{"compound": "monoclinic La3Au2As4", "space_group": "C2/m", "method": "r2SCAN+rVV10", "ωp [eV]": 2.21, "root mean square (RMS) electron velocity on the Fermi surface [×10⁵ m/s]": 3.97, "product of resistivity and mean free path [×10⁻¹⁶ Ω m²]": 42.0, "ħω_p,min [eV]": 1.63, "largest intraband plasma frequency [eV]": 2.66, "resistivity scaling figure of merit ρλ for the best axis [×10⁻¹⁶ Ω m²]": 30.2}